{"formula": "CuAlS2", "sg": "R-3m", "xc": "PBEsol", "enthalpy of formation [eV per atom]": -0.73}
{"formula": "Na2AlFeO4", "sg": "P2/m", "xc": "r2SCAN", "enthalpy of formation [eV per atom]": -2.29}
{"formula": "Sc3RhCo2Ge3", "sg": "Amm2", "xc": "PBEsol", "enthalpy of formation [eV per atom]": -0.84}
{"formula": "W5Cu", "sg": "P4/mmm", "xc": "SevenNet-l3i5 (machine-learned potential)", "enthalpy of formation [eV per atom]": 0.19}
{"formula": "Li2O", "sg": "Pnma", "xc": "AM05", "remark": "doubtful: it includes the strain energy of another functional's geometry", "enthalpy of formation [eV per atom]": -1.77, "measured": "Li2O (Fm-3m): formation enthalpy -596 kJ/mol (298 K)"}
{"formula": "Sc3AlO6", "sg": "R3", "xc": "r2SCAN", "enthalpy of formation [eV per atom]": -3.69}
{"formula": "Zr5Fe", "sg": "C2/m", "xc": "SevenNet-l3i5 (machine-learned potential)", "enthalpy of formation [eV per atom]": -0.05}
{"formula": "PbMg2Se2Te", "sg": "P3m1", "xc": "RPA@r²SCAN", "enthalpy of formation [eV per atom]": -1.05}
{"formula": "V3CoNi3Si5", "sg": "R3m", "xc": "MACE-MPA-0 (machine-learned potential)", "enthalpy of formation [eV per atom]": -0.26}
{"formula": "RbPdAu3C6N6", "sg": "P312", "xc": "vdW-DF3-opt2", "remark": "doubtful: it includes the strain energy of another functional's geometry", "enthalpy of formation [eV per atom]": 0.34}
{"formula": "Ni4P2O9", "sg": "Pnma", "xc": "vdW-DF", "remark": "doubtful: it includes the strain energy of another functional's geometry", "enthalpy of formation [eV per atom]": -1.40}
{"formula": "Ti4CoO8", "sg": "C2/m", "xc": "r2SCAN", "enthalpy of formation [eV per atom]": -2.87}
{"formula": "Mg2Mn2S3Se", "sg": "R-3m", "xc": "PBEsol", "remark": "not the ground state", "enthalpy of formation [eV per atom]": -0.90}
{"formula": "VPdGa", "sg": "P63/mmc", "xc": "LDA", "remark": "not the ground state; doubtful", "enthalpy of formation [eV per atom]": -0.37}
{"formula": "ScPd8", "sg": "I4/mmm", "xc": "HSE06", "enthalpy of formation [eV per atom]": -0.52}
{"formula": "LaNiSb2", "sg": "P4/nmm", "xc": "MS2", "remark": "doubtful: it includes the strain energy of another functional's geometry", "enthalpy of formation [eV per atom]": -0.82}
{"formula": "Sr3Mg4La", "sg": "P4/mmm", "xc": "PBEsol", "enthalpy of formation [eV per atom]": -0.06}
{"formula": "LiAuH2", "sg": "R-3m", "xc": "mBEEF", "enthalpy of formation [eV per atom]": -0.28}
{"formula": "Na4Co3IrTe8", "sg": "R-3m", "xc": "PBEsol", "enthalpy of formation [eV per atom]": -0.26}
{"formula": "Ag3RuF7", "sg": "Cm", "xc": "r2SCAN", "remark": "doubtful: it includes the strain energy of another functional's geometry", "enthalpy of formation [eV per atom]": -1.54}
{"formula": "CeRuCo", "sg": "Imma", "xc": "PET-OMat-S (machine-learned potential)", "enthalpy of formation [eV per atom]": -0.26}
{"formula": "stannite-type Cu2ZnGeS4", "xc": "SOGGA11", "enthalpy of formation [eV per atom]": -0.28}
{"formula": "NbRh4Al", "sg": "F-43m", "xc": "PBEsol", "enthalpy of formation [eV per atom]": -0.22}
{"formula": "Rb2ZnCl2Br2", "sg": "I4/mmm", "xc": "HSE06", "remark": "doubtful: it includes the strain energy of another functional's geometry", "enthalpy of formation [eV per atom]": -1.64}
{"formula": "Rb2CaZn2S4", "sg": "C2/m", "xc": "PBEsol", "enthalpy of formation [eV per atom]": -1.28}
{"formula": "Fe5GaAl2", "sg": "P4/mmm", "xc": "SevenNet-0 (machine-learned potential)", "enthalpy of formation [eV per atom]": -0.24}
{"formula": "Nb3Co4Ge4", "sg": "Immm", "xc": "optB86b-vdW", "remark": "doubtful: it includes the strain energy of another functional's geometry", "enthalpy of formation [eV per atom]": -0.36}
{"formula": "Hg3SnSe2Te2", "sg": "P4mm", "xc": "SCAN", "remark": "doubtful: it includes the strain energy of another functional's geometry", "enthalpy of formation [eV per atom]": -0.14}
{"formula": "AuNbN2", "sg": "R-3m", "xc": "PET-OMAD-S (machine-learned potential)", "enthalpy of formation [eV per atom]": -0.45}
{"formula": "Mg3Ag2P2S", "sg": "P4/mmm", "xc": "SevenNet-l3i5 (machine-learned potential)", "enthalpy of formation [eV per atom]": -0.52}
{"formula": "KBaGeO3F", "sg": "P-6m2", "xc": "r2SCAN", "enthalpy of formation [eV per atom]": -2.36}
{"formula": "Na2PbSiSe4", "sg": "I-42m", "xc": "r2SCAN", "enthalpy of formation [eV per atom]": -0.83}